DFT results

## AlN in P63mc, knocked-on aluminum atom, WZ, PKA coordinated by 4 N, 192 atoms, 0 K, [-0.73 1 -0.27 -0.28] recoil, 43° to a PKA→bonded neighbor vector, impact parameter b = 1.0 Å for N 3.5 Å downrange, single run, E_PKA = 88.7 eV
RPBE on r²SCAN geometries results
remark: not checked against measurements
trajectory's peak potential energy above that of the defect-free crystal: 61.96 eV